DFT results

With r2SCAN+rVV10, we obtain for Ru2P2Se in C2/m a magnetization M of 0.02 μB per atom.
With r²SCAN, we obtain for tetragonal Pd2FeGa in I4/mmm a magnetization M of 0.00 μB per atom.